Simulation summary

tetragonal Zr4GaSb (space group No. 124), neutral antimony monovacancy (V_Sb), 24-atom cell, from the pure elements / PBEsol / E_form 2.5 eV
orthorhombic ordered SrSi0.25Ge0.75 (space group No. 25), gallium incorporated on the germanium sublattice (Ga_Ge) (site 1 of 3), 1 in 12 / rev-vdW-DF2 (remark: doubtful: it includes the strain energy of another functional's geometry) / ΔE_sub 0.2 eV
tetragonal ZrCo4P2 (space group No. 136), (0 0 1) slab, 3.5 Å film / PBEsol+DMFT / max. long-lived d moment (PM state) 0.513 Bohr magnetons / maximum instantaneous local moment of a d shell 1.496 Bohr magnetons
MgZn3Si2O8 (space group Imm2), neutral Zn vacancy (4-fold site), 28-atom cell, from the pure elements / r²SCAN / E_form 5.4 eV
rhombohedral ordered Cd0.75Hg0.25S0.75Se0.25 (space group No. 160), gallium incorporated on the mercury sublattice (Ga_Hg), 1 in 4 / PBEsol / ΔE_sub -0.4 eV
monoclinic Ta2NbIn2S6 (space group No. 5), phosphorus incorporated on the sulfur sublattice (P_S), 1 in 18 / r²SCAN / N(E) within ~0.4 eV of E_F 0.322 states/eV per atom
tetragonal CuTiGe (space group No. 139), (0 0 1) slab, 13.0 Å film / SevenNet-0 (machine-learned potential) / surface energy 1.1 J m-2
Ti2FeCoSb2 (space group R3m) / PET-OMat-S (machine-learned potential) / wavenumber of the lowest-lying optical phonon at the Brillouin zone centre (negative if imaginary) 111.0 cm^-1
trigonal ordered CsYS1.5Te0.5 (space group No. 156), (11-20) slab, 10.3 Å film / HSE06 / calculated direct band gap 2.396 eV
monoclinic Sb3AsSe8 (space group No. 8) / r2SCAN+D3(BJ) / mean interatomic distance between arsenic and its 5 nearest neighbouring atoms 2.690 angstrom / mean interatomic distance between antimony and its 5 nearest neighbouring atoms 2.814 angstrom
triclinic MgCu3Zn9 (space group No. 2) / N12 / N(E) within ~0.4 eV of E_F 0.284 states/eV per atom
orthorhombic ordered ZnSe0.4Te0.6 (space group No. 44) / HSE12+SOC / calculated width of the largest electronic gap close to E_F 2.018 eV / calculated energy gap between occupied and unoccupied states 2.018 eV
monoclinic Y3RhNi (space group No. 11), (0 1 0) slab, 3.9 Å film / HSE06 / calculated band gap 0.0 eV
tetragonal NbPd12Sn3 (space group No. 123) / rSCAN / N(E) within ~0.4 eV of E_F 0.357 states/eV per atom
Sc2RhGa3 (space group P63/mmc), (10-10) surface, 4.5 Å film / HSE12s / work function φ 3.5 eV
trigonal Zr3S2Se4 (space group No. 156), bromine incorporated on the selenium sublattice (Br_Se) (site 4 of 4), 1 in 16 / rVV10 / ΔE_sub -0.5 eV